Formula, Symmetry, Case, Theory, Result
Ba3InSe4Br, Fmmm, "Cl substitutional on Se, on 1 of 16 sublattice sites", hybrid DFT (HSE06), computed widest gap near the Fermi level 1.774 eV; computed gap between filled and empty levels 0.978 eV; net spin moment of the cell 1 μB; largest spin moment on one atom 0.241 μB
Hf4InC2As(11-20) surface, P-6m2, 8.3 Å slab, BEEF-vdW, density of states within about 0.2 eV of the Fermi level 0.490 states/eV per atom
Fr2Na3I5(010) surface, C2/m, 9.9 Å slab, hybrid DFT (HSE06), ionization potential 5.74 eV
TiNb2Ru3, P4/mmm, -, DFT (LDA), density of states within about 0.2 eV of the Fermi level 1.001 states/eV per atom